Computed values

Au1 Co1 Cu1 N1 Ni1 (space group Pmmm) was studied in LDA (remark: doubtful: it includes the strain energy of another functional's geometry), where its mixing enthalpy with respect to P4/mmm Ni2AuCuN and P4/mmm Co2AuCuN equals 8.964 meV atom⁻¹.